r2SCAN meta-GGA predicts that trigonal BeCuP2Sc in #156 has a CIELAB lightness L* of 72, an a* coordinate in CIELAB color space of 1, a b* value of 5 and a chroma C* of 5.

r2SCAN meta-GGA gives Hf4C2BiSb in P-6m2 a CIELAB lightness L* of 77, an a* coordinate in CIELAB color space of 0.00, a b* value of 8 and a chroma C* of 8.

r2SCAN meta-GGA predicts that hexagonal La3S5 in #193 has a CIELAB lightness L* of 52, an a* coordinate in CIELAB color space of -2, a b* value of -8 and a chroma C* of 8.

r2SCAN meta-GGA predicts that CaRuIr2Ga4 in R-3m has a CIELAB lightness L* of 76, an a* coordinate in CIELAB color space of -1, a b* value of 1 and a chroma C* of 1.

r2SCAN meta-GGA predicts that orthorhombic CoGe2 (cobalt digermanide) in #64 has a CIELAB lightness L* of 73, an a* coordinate in CIELAB color space of -3, a b* value of -3 and a chroma C* of 4.

r2SCAN meta-GGA gives tetragonal GeNiTa4 in #124 a CIELAB lightness L* of 79, an a* coordinate in CIELAB color space of -2, a b* value of 2 and a chroma C* of 2.

r2SCAN meta-GGA predicts that hexagonal Sc5Si3 in #193 has a CIELAB lightness L* of 77, an a* coordinate in CIELAB color space of -2, a b* value of 5 and a chroma C* of 5.

r2SCAN meta-GGA gives orthorhombic AgSnZnZr in #47 a CIELAB lightness L* of 77, an a* coordinate in CIELAB color space of -3, a b* value of 2 and a chroma C* of 4.

r2SCAN meta-GGA predicts that hexagonal Al6Hf2Sc in #191 has a CIELAB lightness L* of 75, an a* coordinate in CIELAB color space of 3, a b* value of -4 and a chroma C* of 5.

r2SCAN meta-GGA predicts that Ni4SiB in Pnma has a CIELAB lightness L* of 76, an a* coordinate in CIELAB color space of -1, a b* value of 4 and a chroma C* of 4.

r2SCAN meta-GGA gives Pd8P2S in C2/m a CIELAB lightness L* of 74, an a* coordinate in CIELAB color space of 3, a b* value of 1 and a chroma C* of 3.

r2SCAN meta-GGA predicts that tetragonal PSc4Se3 in #139 has a CIELAB lightness L* of 46, an a* coordinate in CIELAB color space of 18, a b* value of -12 and a chroma C* of 22.

r2SCAN meta-GGA predicts that orthorhombic B4HfSc in #71 has a CIELAB lightness L* of 70, an a* coordinate in CIELAB color space of -3, a b* value of -6 and a chroma C* of 6.

r2SCAN meta-GGA predicts that Sr2CuAu2 in C2/m has a CIELAB lightness L* of 77, an a* coordinate in CIELAB color space of 1, a b* value of 7 and a chroma C* of 7.

r2SCAN meta-GGA predicts that triclinic Nb4Ta2W in #2 has a CIELAB lightness L* of 78, an a* coordinate in CIELAB color space of 1, a b* value of 0.00 and a chroma C* of 1.

r2SCAN meta-GGA predicts that orthorhombic Al4LaZn2 in #65 has a CIELAB lightness L* of 87, an a* coordinate in CIELAB color space of 1, a b* value of 1 and a chroma C* of 2.